Simulation summary

When the (101) surface of ZrPd2Zn2 [P4/mbm] (10.6 Å film) is calculated with r2SCAN+SOC, the vacuum work function is 4.01 eV.
We ran DFT (PBEsol) on the (311) facet of L12 Rh3Nb (t_film = 5.8 Å) and found that its vacuum work function is 4.38 eV.
When the (110) facet of YLa4Ca [#123] (t_film = 10.4 Å) is calculated with r2SCAN meta-GGA, the vacuum work function is 2.77 eV.
We ran HSE06 hybrid DFT on the (110) facet of Pd8PtAs2 [#12] (t_film = 11.5 Å) and found that its vacuum work function is 4.73 eV.
When a (110) surface slab of AgAuSc (≈7-Å-thick layer) is calculated with r2SCAN meta-GGA, the vacuum work function is 4.14 eV.
We ran DFT (PBEsol) on a (001) surface slab of Sc5Si2Te2 (film thickness ~11 Å, plane indexed on the ordered lattice) and found that its vacuum work function is 2.94 eV.
When the (001) facet of Cr2As [#129] (t_film = 6.2 Å) is calculated with DFT-LDA, the vacuum work function is 4.24 eV.
We ran r2SCAN+SOC on the (11-20) surface of BaPdGe2 [R-3m] (6.4 Å film) and found that its vacuum work function is 3.25 eV.
We ran r2SCAN meta-GGA on the (001) facet of InBa [#63] (t_film = 8.2 Å) and found that its vacuum work function is 2.57 eV.
We ran N12 on the (110) surface of W3GeSi5 [I4mm] (6.8 Å film) and found that its vacuum work function is 4.10 eV.
We ran rev-vdW-DF2 on a sheet of HfTiSe4 [C2/m] (1 layer) and found that its vacuum work function is 5.47 eV.
We ran BEEF-vdW on the (10-11) surface of Pd8AuSn6 [R-3] (12.4 Å film) and found that its vacuum work function is 4.64 eV.